First-principles data

According to rev-vdW-DF2, the band of the scissor of PH2 bonded to Si (one mode per cell) at the reacting site after the step PH3(g) → PH2* + H* (at the two atoms of one dimer (bare Si and bare Si)) on clean Si(001)-(2×1) surface (2.4 nm² per periodic cell) (remark: the product may have lower forms) has a harmonic wavenumber of 1044 cm-1.
At the PBEsol level, the band of the antisymmetric Si-O stretch of O bonded to two Si (one mode per cell) at the reacting site after the step O-H* + SiPh(OMe)3 → O-SiPh(OMe)2* + MeOH on Q³ α-cristobalite SiO2(101) surface (4.9 SiOH nm⁻²) (1.6 nm² per periodic cell) (remark: such values missed their lab check in r2SCAN+rVV10; the product may have lower forms) shows a harmonic wavenumber of 1134 cm-1.